Within HSEsol, a sheet of BiAsSeTe2 (remark: doubtful) is found to have an electron affinity of 4.90 eV. An atomically thin sheet of HfPtSe4 was studied in PBE0@PBE, where its electron affinity equals 4.10 eV. rhombohedral PbSnSeTe(11-20) [R3m] (4.4 Å thin film) was studied in r2SCAN meta-GGA, where its electron affinity equals 3.43 eV. quartz-type germanium dioxide(0001) (7.6 Å thin film) was studied in DFT (PBEsol), where its electron affinity equals 5.46 eV. Within DFT-LDA, a sheet of Mo4S5SeTe2 [Cm] (1 layer) (remark: doubtful) is found to have an electron affinity of 3.74 eV. The (110) surface of cubic aluminum antimonide (AlSb) [F-43m] (13.1 Å thin film) was studied in RPBE+D3, where its electron affinity equals 3.87 eV. As measured, the (110) surface of AlSb (F-43m) has an electron affinity of 3.6 eV (single crystal, (110) face, 300 K). Within DFT (PBEsol), neutral v_Cd in a sheet of ordered Mg0.5Cd0.5Cl2 (periodic cell with 24 atoms) is found to have an electron affinity of 5.95 eV. A sheet of 1T-HfS2 [P-3m1] (2 layers) was studied in r²SCAN+D3(BJ), where its electron affinity equals 5.09 eV.